a parallel bilayer of MoSe2 in AbA AbA stacking, under a vertical pressure of 8 GPa, sites lettered from the bottom, anions in capitals
functional: r2SCAN+rVV10
remark: not checked against measurements
stacking energy (enthalpy) relative to AbA BcB: 342.69 meV per unit cell
d_int (distance between the layers' facing atomic planes): 3.281 angstrom

AA-stacked bilayer WSe₂ (parallel, AbA AbA), under a vertical pressure of 0.5 GPa, sites lettered from the bottom, anions in capitals
functional: LDA
remark: not checked against measurements
stacking energy (enthalpy) relative to AbA BcB: 89.28 meV per unit cell
d_int (distance between the layers' facing atomic planes): 3.711 angstrom

parallel bilayer of H-MoTe2 in AbA AbA stacking, under a vertical pressure of 1 GPa, sites lettered from the bottom, anions in capitals
functional: optB86b-vdW
remark: not checked against measurements; sensitive to the choice of valence shells
stacking energy (enthalpy) relative to AbA BcB: 138.10 meV per unit cell
d_int (distance between the layers' facing atomic planes): 3.999 angstrom